First-principles data

Calculations on TaPd2 (Fmmm) with PBEsol (remark: doubtful: it relaxed to a cell whose proportions differ from the given one's by over 8%) yield a density of states within about 0.4 eV of the Fermi level of 0.529 states/eV per atom, a shear modulus (Hill average) of 52.91 GPa, a Young's modulus (Hill average) of 147.5 GPa, an elastic constant C11 of 262.8 GPa, an elastic constant C12 of 255.9 GPa and an elastic constant C13 of 164.0 GPa.

With PBEsol, we obtain for P at the S position (PS) in Cs2WSBr5 (I4mm) (1 in 4) (remark: doubtful: the average over energy may be far from the value at the Fermi level itself, and can even change the other way) a density of states within about 0.4 eV of the Fermi level of 0.378 states/eV per atom.

With PBEsol, we obtain for CoNiPt2Se8 (P1) a density of states within about 0.4 eV of the Fermi level of 0.351 states/eV per atom.

With r²SCAN+SOC, we obtain for PtAg5 (P-6m2) (remark: doubtful) a density of states within about 0.4 eV of the Fermi level of 0.339 states/eV per atom.

Calculations on a neutral Hf antisite on the Zr site (HfZr) in Hf4ZrC4N (R3m) (40-atom cell) with r²SCAN+SOC yield a density of states within about 0.4 eV of the Fermi level of 0.138 states/eV per atom.

Calculations on Zr2TaTe6 (C2/m) with HISS yield a density of states within about 0.4 eV of the Fermi level of 0.340 states/eV per atom.

With PBEsol, we obtain for a neutral vacancy on the W sublattice (VW) (site 3 of 6) in HfTiW14 (Cmmm) (32-atom cell) a density of states within about 0.4 eV of the Fermi level of 0.567 states/eV per atom.

Calculations on neutral B at an interstitial site (B_i) in Sc5Ir6Sn (C2/m) (24-atom cell) with r2SCAN yield a density of states within about 0.4 eV of the Fermi level of 0.318 states/eV per atom.

With r2SCAN, we obtain for In at the Al position (InAl) (site 6 of 9) in Pt4Cu2Al9 (P3m1) (1 in 27) a density of states within about 0.4 eV of the Fermi level of 0.185 states/eV per atom.

With HSE06, we obtain for F at the O position (FO) (site 1 of 11) in Magnéli phase Ti6O11 (1 in 22) a density of states within about 0.4 eV of the Fermi level of 0.096 states/eV per atom, a spin polarisation near the Fermi level of 82.75 %, a net spin moment of the cell of 5 μB and a largest spin moment on one atom of 0.657 μB.

With r²SCAN+SOC, we obtain for Ba3MgAg3 (P-1) a density of states within about 0.4 eV of the Fermi level of 0.678 states/eV per atom.

Calculations on Ca2CoMoO6 (I4/m) with MS-PBEl yield a density of states within about 0.4 eV of the Fermi level of 0.118 states/eV per atom, a spin polarisation near the Fermi level of 90.65 % and a largest spin moment on one atom of 0.918 μB.

With PBEsol, we obtain for Sr2CuO2BrI (I4mm) a density of states within about 0.4 eV of the Fermi level of 0.192 states/eV per atom.

Calculations on Hf3NbAl2C2 (P3m1) with rev-vdW-DF2 yield a density of states within about 0.4 eV of the Fermi level of 0.343 states/eV per atom.

Calculations on the neutral Ba self-interstitial (Ba_i) in BaZn2Bi2 (I4/mmm) (25-atom cell) with HSE12s yield a density of states within about 0.4 eV of the Fermi level of 0.293 states/eV per atom.

Calculations on HfTaSnSe6 (P3m1) with SCAN yield a density of states within about 0.4 eV of the Fermi level of 0.239 states/eV per atom.

Calculations on Zr4C2SbAs (P-6m2) with MS0 yield a density of states within about 0.4 eV of the Fermi level of 0.437 states/eV per atom.

With mBEEF, we obtain for PtAgBi2O6 (R3) (remark: doubtful: the average over energy may be far from the value at the Fermi level itself, and can even change the other way) a density of states within about 0.4 eV of the Fermi level of 0.295 states/eV per atom.

Calculations on I at the Se position (ISe) in La4Te2SeS (P2/m) (1 in 4) with r2SCAN (remark: doubtful: the average over energy may be far from the value at the Fermi level itself, and can even change the other way) yield a density of states within about 0.4 eV of the Fermi level of 0.555 states/eV per atom.

Calculations on LaScPd6 (P4/mmm) with r2SCAN yield a density of states within about 0.4 eV of the Fermi level of 0.408 states/eV per atom.

With vdW-DF-cx, we obtain for a neutral Y-on-La antisite in MgLa2YO (P4/mmm) (30-atom cell) a density of states within about 0.4 eV of the Fermi level of 0.865 states/eV per atom.

With HSE06, we obtain for a neutral Ga antisite on the Zn site (GaZn) in Ca2LaZn2Ga2 (R-3m) (28-atom cell) a density of states within about 0.4 eV of the Fermi level of 0.390 states/eV per atom.

With PBEsol, we obtain for Sn at the Ge position (SnGe) in BaNi2Ge (P6_3/mmc) (1 in 8) a density of states within about 0.4 eV of the Fermi level of 0.718 states/eV per atom.

With HSE06+D3(BJ), we obtain for Hf2Ta2TeSe (Imma) a density of states within about 0.4 eV of the Fermi level of 0.454 states/eV per atom and an energy of mixing from HfTaSe and HfTaTe in the P4/nmm structure of 17.35 meV/atom.